At the r2SCAN level, the (101) face of ZrTa2Fe3 intermetallic (P4/mmm, tetragonal) (thickness t = 11.6 Å) shows a magnetic moment per atom of 0.52 μ_B/atom. At the r²SCAN+rVV10 level, Hf4Zr4Ir4Co3Ni (P-43m) (remark: not the ground state) shows a magnetic moment per atom of 0.35 μ_B/atom. According to r²SCAN+rVV10, the (110) face of FeZn intermetallic (P4/mmm, tetragonal) (thickness t = 10.7 Å) has a magnetic moment per atom of 1.29 μ_B/atom. According to r2SCAN, the (001) face of CrNi4 intermetallic (I4/m, tetragonal) (thickness t = 5.2 Å) has a magnetic moment per atom of 1.00 μ_B/atom.